First-principles data

V3Mn2Ir2B12 (vanadium manganese iridium boride) (P-3m1) by a learned potential, on a structure that the potential relaxed and DFT didn't => V_MLIP (MLIP-relaxed geometry, not DFT-relaxed) 8.37 Å^3/atom, MLFF formation energy E_form of the MLFF-optimised structure without DFT re-optimisation -0.429 eV per atom, ML-potential decomposition energy (negative if stable, structure relaxed by the potential and not by DFT) 60 meV per atom